Computed values

[r2SCAN on HSE06 geometries] c-Si, point defect Au_{i}, charge 0, spin 1/2, about Td symmetry, nucleus: Si with 4 Si at 2.35 to 2.44 Å and 1 Au at 2.77 Å, 2.77 Å from the atom with the most spin, mean of 6 alike (remark: this charge is never the stable one; probably depends on the cell's size; the isotropic part lacks core polarization): isotropic part of the ²⁹Si hyperfine tensor = -21.6 MHz, anisotropic HF interaction constant b for ²⁹Si (defined by A∥ = a + 2b) = 0.10 MHz
[r2SCAN on HSE06 geometries] sinoite (Si2N2O), V_{O}–V_{Si}, charge 0, spin 1, about C1 symmetry, nucleus: Si with 1 O at 1.63 Å and 3 N at 1.69 to 1.74 Å, 1.69 Å from the atom with the most spin, the higher in isotropic coupling's size of 2 such (remark: the ground state is unsure; the isotropic part lacks core polarization): isotropic part of the ²⁹Si hyperfine tensor = 16.0 MHz, anisotropic HF interaction constant b for ²⁹Si (defined by A∥ = a + 2b) = -0.94 MHz
[hybrid DFT (HSE06)] beta-Si3N4 (space group P6_3/m), point defect S_{N}, charge -2, spin 1/2, on the N site with 3 Si at a mean 1.74 Å, about C1 symmetry, nucleus: Si with 3 N at 1.80 to 1.87 Å, 1 S at 2.22 Å and 1 Si at 2.44 Å, 2.87 Å from the atom with the most spin (remark: this charge is never the stable one; the isotropic part lacks core polarization): isotropic part of the ²⁹Si hyperfine tensor = -72.3 MHz, anisotropic HF interaction constant b for ²⁹Si (defined by A∥ = a + 2b) = -10.0 MHz
[r2SCAN on HSE06 geometries] 4H-SiC (space group P6_3mc), V_{C}–H_{i}, 4H polytype, charge 0, spin 1/2, on the quasi-cubic site of C, about Cs symmetry, nucleus: Si with 4 C at 1.88 to 1.90 Å, 3.14 Å from the atom with the most spin (remark: the isotropic part lacks core polarization): isotropic part of the ²⁹Si hyperfine tensor = -15.7 MHz, anisotropic HF interaction constant b for ²⁹Si (defined by A∥ = a + 2b) = -1.00 MHz
[hybrid DFT (HSE06)] zinc-blende SiGe (space group F-43m), vacancy of Ge, an ordered alloy, charge -3, spin 1/2, about C2v symmetry, nucleus: Si with 3 Ge at 2.47 to 2.56 Å and 1 Si at 2.73 Å, with the most spin, mean of 2 alike (remark: a lower, rearranged state exists; the state is in doubt; the isotropic part lacks core polarization): isotropic part of the ²⁹Si hyperfine tensor = -539 MHz, anisotropic HF interaction constant b for ²⁹Si (defined by A∥ = a + 2b) = -12.3 MHz
[DD-PBE0 on HSE06 geometries] quartz (SiO2) (space group P3_221), point defect Fe_{i}, charge +1, spin 3/2, about C2 symmetry, nucleus: Si with 4 O at 1.59 to 1.65 Å, 2.73 Å from the atom with the most spin (remark: the isotropic part lacks core polarization): isotropic part of the ²⁹Si hyperfine tensor = 1.42 MHz, anisotropic HF interaction constant b for ²⁹Si (defined by A∥ = a + 2b) = -0.74 MHz